First-principles data

Task: estimate the DFT (PBEsol) result for N₂PbSiZr₄ (P2/m, #10) (remark: without LO-TO splitting).
Answer: top zone-centre optical mode 557 cm⁻¹

Q: What does DFT (PBEsol) give for CSiTi₃ (Cmcm, #63) (remark: without LO-TO splitting)?
A: The top zone-centre optical mode is 642 cm⁻¹.

Task: estimate the SevenNet-l3i5 (machine-learned potential) result for HfGeSe4 (I41/a) (remark: without LO-TO splitting).
Answer: top zone-centre optical mode 217 cm⁻¹

Task: estimate the r2SCAN meta-GGA result for Co₂Fe₄MnPt (I4/mmm, #139) (remark: without LO-TO splitting).
Answer: top zone-centre optical mode 313 cm⁻¹

Task: estimate the DFT (PBEsol) result for C₂Cr₂MoNb (Pm, #6) (remark: without LO-TO splitting).
Answer: top zone-centre optical mode 745 cm⁻¹

Q: What does rVV10 give for C₂₄H₁₅NF₆O₈S₈ (P-1, #2) (remark: without LO-TO splitting)?
A: The top zone-centre optical mode is 3153 cm⁻¹.

Q: What does DFT (PBEsol) give for BPt₆Sc₂ (Fm-3m, #225) (remark: without LO-TO splitting)?
A: The top zone-centre optical mode is 603 cm⁻¹.

Q: What does SevenNet-l3i5 (machine-learned potential) give for C₉Mg₉SeTe₂ (P-62m, #189) (remark: without LO-TO splitting)?
A: The top zone-centre optical mode is 1883 cm⁻¹.

Task: estimate the SevenNet-l3i5 (machine-learned potential) result for Ca₃HfO₇Ti (I4mm, #107) (remark: without LO-TO splitting).
Answer: top zone-centre optical mode 727 cm⁻¹

Q: What does MACE-MPA-0 (machine-learned potential) give for CuMgMnPt (F-43m, #216) (remark: not the ground state; without LO-TO splitting)?
A: The top zone-centre optical mode is 288 cm⁻¹.

Q: What does MACE-MPA-0+D3(BJ) (machine-learned potential) give for Bi₄O₈PbSr (Cm, #8) (remark: without LO-TO splitting)?
A: The top zone-centre optical mode is 620 cm⁻¹.

Task: estimate the PET-OMAD-S (machine-learned potential) result for Al₃InN₆Ti₂ (P1, #1) (remark: without LO-TO splitting).
Answer: top zone-centre optical mode 672 cm⁻¹

Q: What does PET-MAD-S 1.6 (machine-learned potential) give for Ga₂Lu (P6/mmm, #191) (remark: doubtful: it relaxed to a cell whose proportions differ from the given one's by over 8%; without LO-TO splitting)?
A: The top zone-centre optical mode is 260 cm⁻¹.

Task: estimate the PET-OMat-S (machine-learned potential) result for Cd4Hg3S2Se5 (R3m) (remark: without LO-TO splitting).
Answer: top zone-centre optical mode 195 cm⁻¹

Q: What does PET-OMat-S (machine-learned potential) give for Li3AgLu4S8 (P-3m1) (remark: without LO-TO splitting)?
A: The top zone-centre optical mode is 327 cm⁻¹.

Task: estimate the r2SCAN meta-GGA result for BiCd₂Cl (R3m, #160) (remark: without LO-TO splitting).
Answer: top zone-centre optical mode 152 cm⁻¹

Q: What does DFT (PBEsol) give for Al₄AsGa₂Sb₅ (P3m1, #156) (remark: without LO-TO splitting)?
A: The top zone-centre optical mode is 351 cm⁻¹.

Q: What does r²SCAN+D3(BJ) give for dimercury difluoride (I4/mmm, #139) (at a pressure of 1 GPa) (remark: without LO-TO splitting)?
A: The top zone-centre optical mode is 334 cm⁻¹.

Task: estimate the DFT (PBEsol) result for GaLu₂Si₂ (Immm, #71) (remark: without LO-TO splitting).
Answer: top zone-centre optical mode 416 cm⁻¹

Q: What does PET-OMat-S (machine-learned potential) give for Fe₂Mn₂Ni₃ (R3m, #160) (remark: without LO-TO splitting)?
A: The top zone-centre optical mode is 296 cm⁻¹.

Task: estimate the rev-vdW-DF2 result for InPTe (C2/m) (remark: without LO-TO splitting).
Answer: top zone-centre optical mode 330 cm⁻¹

Q: What does PET-OMat-S (machine-learned potential) give for CaGaGeLa (Amm2, #38) (remark: without LO-TO splitting)?
A: The top zone-centre optical mode is 189 cm⁻¹.

Q: What does PET-OMat-S (machine-learned potential) give for Al₄Co₂NbTa (P-4m2, #115) (remark: without LO-TO splitting)?
A: The top zone-centre optical mode is 370 cm⁻¹.

Q: What does SevenNet-0 (machine-learned potential) give for Ir₃Ni₂Pd₂ (R3m, #160) (remark: without LO-TO splitting)?
A: The top zone-centre optical mode is 226 cm⁻¹.

Q: What does PET-OMat-S (machine-learned potential) give for MoZn₁₂ (Im-3, #204) (remark: without LO-TO splitting)?
A: The top zone-centre optical mode is 215 cm⁻¹.

Q: What does MACE-MPA-0 (machine-learned potential) give for Ta₇Zr (P4/mmm, #123) (remark: without LO-TO splitting)?
A: The top zone-centre optical mode is 147 cm⁻¹.

Task: estimate the DFT (PBEsol) result for NiO₆Sr₂U (Fm-3m, #225) (remark: without LO-TO splitting).
Answer: top zone-centre optical mode 742 cm⁻¹

Q: What does PET-MAD-S 1.6 (machine-learned potential) give for RbAg3F6 (Cmmm) (remark: without LO-TO splitting)?
A: The top zone-centre optical mode is 443 cm⁻¹.

Task: estimate the PET-OMat-S (machine-learned potential) result for C₂CaCoNi (I-4m2, #119) (remark: without LO-TO splitting).
Answer: top zone-centre optical mode 510 cm⁻¹

Task: estimate the DFT (PBEsol) result for Fe2NiPd (P4/nmm) (remark: without LO-TO splitting).
Answer: top zone-centre optical mode 303 cm⁻¹

Task: estimate the DFT (PBEsol) result for Ga2AsTe (P63/mmc) (remark: without LO-TO splitting).
Answer: top zone-centre optical mode 170 cm⁻¹

Task: estimate the PET-OMat-S+D3(BJ) (machine-learned potential) result for C₂₂H₁₂Se₄ (P-1, #2) (remark: without LO-TO splitting).
Answer: top zone-centre optical mode 3133 cm⁻¹